Boltzmann equation in PET-OMAD (on a structure that the potential relaxed and DFT didn't) predicts that IrSbTe (#198) (temperature: 300) has a cutoff MFP giving half of the total lattice thermal conductivity at 300 K by the BTE with a machine-learned force field of 92.9 nm.
Boltzmann equation in PET-OMAD (on a structure that the potential relaxed and DFT didn't) gives Si₂BAs (#122) (temperature: 300) a cutoff MFP giving half of the total lattice thermal conductivity at 300 K by the BTE with a machine-learned force field of 314.7 nm.
Boltzmann equation in PET-MAD (on a structure that the potential relaxed and DFT didn't) predicts that chalcopyrite CuAlS₂ (temperature: 300) has a cutoff MFP giving half of the total lattice thermal conductivity at 300 K by the BTE with a machine-learned force field of 193.0 nm.
Boltzmann equation in PET-MAD (on a structure that the potential relaxed and DFT didn't) predicts that NaSr₂AuO₄ (#123) (temperature: 300) has a cutoff MFP giving half of the total lattice thermal conductivity at 300 K by the BTE with a machine-learned force field of 10.9 nm.